DFT (r2SCAN) gives orthorhombic La3Pd3Ge (space group Imm2, No. 44) a states at the Fermi level per eV per atom of its element (La 5d) of 0.64, a states at the Fermi level per eV per atom of its element (La 4f) of 0.080, a states at the Fermi level per eV per atom of its element (Pd 4d) of 0.11, a states at the Fermi level per eV per atom of its element (Ge 4s) of 0.035 and a states at the Fermi level per eV per atom of its element (Ge 4p) of 0.47.
r2SCAN+rVV10 predicts that CsLiCeSe3 (space group P21/m) has a mean Bader charge (Cs) of 0.81 e, a mean Bader charge (Li) of 0.87 e, a mean Bader charge (Ce) of 1.85 e and a mean Bader charge (Se) of -1.17 e.